Pt-Fe compound PtFe (space group Pm-3m, no. 221), at p = 7.5 GPa by PW91 => DOS within ~0.2 eV of EF 1.281 states/eV per atom, spin polarisation in the vicinity of the Fermi level -80.66 %, highest spin moment of any atom 2.970 Bohr magnetons; vs observed: PtFe (CuAuI type, P4/mmm) at ambient pressure: ordered moment 2.8 μB (for Fe, 300 K, atomically ordered)
tantalum molybdenum carbide (Ta4MoC5) (space group R-3m, no. 166) by SCAN => DOS within ~0.2 eV of EF 0.343 states/eV per atom
titanium palladium aluminum iodide (TiPd4AlI2) (space group Imm2, no. 44), +2.4% isotropic strain within the (001) plane by DFT-LDA => DOS within ~0.2 eV of EF 0.670 states/eV per atom
LaZnSn (space group Ima2), +1.6% uniaxial strain along [010], other dimensions held by revPBE => DOS within ~0.2 eV of EF 0.557 states/eV per atom
Nb2W2Mo3 (space group R3m), at 10 GPa by GGA-PBEsol => DOS within ~0.2 eV of EF 0.775 states/eV per atom
dimolybdenum nitride (space group R-3m, no. 166) by r²SCAN => DOS within ~0.2 eV of EF 0.531 states/eV per atom, mean carrier speed at the Fermi energy 4.211 10⁵ m/s
TaVCN (space group P3m1) by GGA-PBE => DOS within ~0.2 eV of EF 0.612 states/eV per atom, mean carrier speed at the Fermi energy 3.251 10⁵ m/s
ordered Ge0.25Si0.75C (space group Pm, no. 6) by RPBE => DOS within ~0.2 eV of EF 0.269 states/eV per atom
YPd2Si2 (space group I4/mmm), on the lattice of YNi2Si2 by BLYP => DOS within ~0.2 eV of EF 0.402 states/eV per atom
ordered TiTa0.5Nb0.5Ru2 (space group Pmmm, no. 47) by AM05 => DOS within ~0.2 eV of EF 0.750 states/eV per atom
barium disilicide (space group P6/mmm, no. 191) by DFT-LDA => DOS within ~0.2 eV of EF 0.544 states/eV per atom, mean carrier speed at the Fermi energy 5.537 10⁵ m/s
ordered In0.75Ga0.25Se (space group Cmmm, no. 65) by r²SCAN => DOS within ~0.2 eV of EF 0.352 states/eV per atom